First-principles data

WMn2Ga(110) in Fm-3m, 6.2 Å thin film | r²SCAN (remark: doubtful) | surface energy γ: 1.9 J/m^2
CaLaRh2 in P4/mmm, neutral Ca vacancy defect, supercell of 32 atoms | GGA-PBEsol | density of electronic states g(E) within roughly 0.4 eV on either side of the Fermi level: 0.474 states/eV per atom
TaRhCuGa in F-43m, neutral Ga vacancy defect, 32-atom host supercell, chemical potentials taken from the elemental phases | MACE-MPA-0 (machine-learned potential) | energy of formation: 1.6 eV
RbLi2BiCl6 in R-3, Pb substituting for Bi, 1 in 4 | SCAN+rVV10 | total magnetic moment per cell: 1 μB | maximum site-projected spin moment: 0.251 μB
Cs2RbInI4 in P2/m, neutral Rb-on-Cs antisite defect (site 2 of 2), 32-atom host supercell, chemical potentials taken from the elemental phases | PET-OMat-S (machine-learned potential) | energy of formation: 0.1 eV
C2A in Fmmm, In atom occupying an Al lattice site (4-fold site), 1 in every 8 substituted | LDA (remark: doubtful: it includes the strain energy of another functional's geometry) | substitution energy E_sub: 4.4 eV
Ti3HfCN3 in Amm2 | LDA | density of electronic states g(E) within roughly 0.4 eV on either side of the Fermi level: 0.372 states/eV per atom
MgCdZn6S8 in P-42m, In atom occupying a Zn lattice site (site 1 of 3), 1 in every 12 substituted | HSE06 | computed largest spacing between adjacent energy levels near the Fermi level: 2.482 eV | computed energy separation between the highest filled and lowest empty states: 0.000 eV
YbAg2Si2(100) in I4/mmm, 8.3 Å thin film | HSE06 (remark: doubtful) | density of electronic states g(E) within roughly 0.2 eV on either side of the Fermi level: 0.300 states/eV per atom
NbAu4 in I4/m, (110) surface, 9.0 Å film | r²SCAN | density of electronic states g(E) within roughly 0.2 eV on either side of the Fermi level: 0.586 states/eV per atom
Pt2Si in I4/mmm, Ag substituting for Si, 1 in 8 | optB86b-vdW (remark: doubtful: it includes the strain energy of another functional's geometry) | substitution energy E_sub: 3.1 eV
BaSnBi2(010) in Cmcm, 12.3 Å thin film | GGA-PBEsol | surface energy γ: 0.5 J/m^2
MgZr3C2 in P6_3/mmc, B atom occupying a C lattice site, 1 in every 12 substituted | MACE-MPA-0 (machine-learned potential) | substitution energy E_sub: 0.9 eV
AgBi3O4Br2 in Amm2, neutral Br vacancy defect (20-fold site), 30-atom host supercell, chemical potentials taken from the elemental phases | GGA-PBEsol | energy of formation: 2.9 eV
Mg3Cd3S5Te in Cm, As atom occupying a S lattice site (site 3 of 5), 1 in every 15 substituted | PET-OMat-S (machine-learned potential) | substitution energy E_sub: 1.7 eV
NbWSSe3 in Pmn2_1, 2D sheet, 4-layer-thick film | LDA (remark: doubtful) | work function: 5.8 eV
Cr3Al4 in I4/mmm | HSEsol | density of electronic states g(E) within roughly 0.2 eV on either side of the Fermi level: 0.255 states/eV per atom | spin polarization around the Fermi energy: -23.12 % | maximum site-projected spin moment: 2.382 μB
Cs2MgBrCl3 in Immm | HSE06 | volume per atom: 34 Å^3/atom
MgPbSe2(11-20) in R3m, 12.0 Å thin film | HSE06 | electron affinity: 2.9 eV
Ti6CSb in R-3 | LDA | density of electronic states g(E) within roughly 0.4 eV on either side of the Fermi level: 0.876 states/eV per atom
Hf2ZrTiSe8 in C2/m, 2D sheet, 2-layer-thick film | rVV10 | cleavage energy Ecl: 0.4 J/m^2
ZrTi3Nb3 in P21/m | GGA-PBEsol | volume per atom: 18 Å^3/atom
Y2Pt4Ge3Si in P-4m2, neutral Si-on-Pt antisite defect (site 2 of 3), supercell of 30 atoms | HSE06 | density of electronic states g(E) within roughly 0.4 eV on either side of the Fermi level: 0.302 states/eV per atom
Ba2SrS3 in P-3m1 | GGA-PBEsol | K0: 48 GPa
Cd4SeS2Te in Cm | GGA-PBEsol | volume per atom: 28 Å^3/atom
YScCSe in R3m, (11-20) surface, 3.6 Å film | GGA-PBEsol | computed direct gap Eg,dir: 1.290 eV
Sr2Zn3Ga4Ge in P-4m2, neutral Ge-on-Ga antisite defect (site 3 of 3), 30-atom host supercell, chemical potentials taken from the elemental phases | N12 (remark: doubtful: it includes the strain energy of another functional's geometry) | energy of formation: 0.1 eV
Fe3Al4 in C2/m | GGA-PBEsol | density of electronic states g(E) within roughly 0.4 eV on either side of the Fermi level: 0.626 states/eV per atom | spin polarization around the Fermi energy: -31.91 % | maximum site-projected spin moment: 1.934 μB
beta-CsBiS2, Sn atom occupying a Bi lattice site, 1 in every 8 substituted | GGA-PBEsol | ⟨dNN⟩ (dopant site, 5-fold coordination): 2.546 Å | ΔV_atom/V_atom: 0.957 %
AgCu2Al in Pmmn, (100) surface, 4.3 Å film | HSEsol | work function: 4.4 eV
CaCuPtGe2 in I-4m2 | r²SCAN | density of electronic states g(E) within roughly 0.2 eV on either side of the Fermi level: 0.432 states/eV per atom
VPt2SSe5 in Cm, sheet, 1 layer | rVV10 | enthalpy of formation: -0.3 eV per atom